We ran GGA-PBEsol on a neutral hafnium monovacancy (V(Hf)) (next to 6 N) in Nb4Hf2CN5 (P3m1, trigonal) (48-atom supercell, referenced to the pure elements) and found that its formation energy is 2.85 eV.

When the (1 1 1) facet of yttrium aluminum oxide (Y6Al2O) (Fm-3m, cubic) (t_film = 16.4 Å) is calculated with MACE-MPA-0 (machine-learned potential), the surface energy is 1.11 J/m2.

When La2Pd2Sn intermetallic (P4/mbm, tetragonal) is calculated with SevenNet-l3i5 (machine-learned potential), the formation energy is -0.92 eV/atom.

When Y substituting for W in W2B (I4/mcm) (1 in 16) is calculated with r²SCAN, the density of states within about 0.4 eV of the Fermi level is 0.470 states/eV per atom.

We ran MACE-MPA-0 (machine-learned potential) on BaPd2Al5 intermetallic (Immm, orthorhombic) and found that its shear modulus (Hill average) is 39.57 GPa, its Young's modulus (Hill average) is 101.2 GPa, its Poisson's ratio (Hill average) is 0.278, its longitudinal speed of sound in a polycrystal is 5.058 km/s, its transverse speed of sound in a polycrystal is 2.805 km/s and its elastic Debye temperature is 342.6 K.

We ran r²SCAN on a substitutional platinum impurity at the cobalt site (Pt(Co)) in Ru3CoAl4 intermetallic (P4/mmm, tetragonal) (on 1 of 4 sublattice sites) and found that its substitution energy is -1.50 eV.

When a substitutional titanium impurity at the yttrium site (Ti(Y)) (site 1 of 2) in yttrium scandium nitride (Y3Sc4N7) (R-3m, rhombohedral) (on 1 of 9 sublattice sites) is calculated with SevenNet-0 (machine-learned potential), the substitution energy is 0.11 eV.

We ran rVV10 on a (001) film of Pd2AuCu2 (about 9 Å thick ({110} on the underlying tetragonal axes), with Pt for the outermost Pd) and found that its work function is 5.41 eV.

We ran GGA-PBEsol on Ti4CoZn3 intermetallic (P4/mmm, tetragonal) and found that its lattice constant a is 3.020 Å, its lattice constant c is 12.56 Å, its density is 6.473 g/cm³, its mean distance to the nearest neighbour is 2.634 Å and its shortest distance between two atoms is 2.556 Å.

When Pt2K4Te3Se (Cm, monoclinic) is calculated with GGA-PBEsol, the hole mass (harmonic mean over directions) is 1.428 m_e and the energy of mixing from K2PtTe2 and K2PtSe2 in the Immm structure is 9.330 meV/atom.

We ran HSE06 on a neutral palladium-on-tellurium antisite (Pd(Te)) in palladium telluride (Pd7Te) (Fm-3m, cubic) (Te-rich limit, 32-atom supercell) (remark: doubtful: it includes the strain energy of another functional's geometry) and found that its formation energy is 1.99 eV.

We ran optB88-vdW on a neutral sulfur-on-selenium antisite (S(Se)) (site 5 of 7) in Ti2Hf2SSe7 (P3m1, trigonal) (36-atom supercell, referenced to the pure elements) (remark: doubtful: it includes the strain energy of another functional's geometry) and found that its formation energy is -0.66 eV.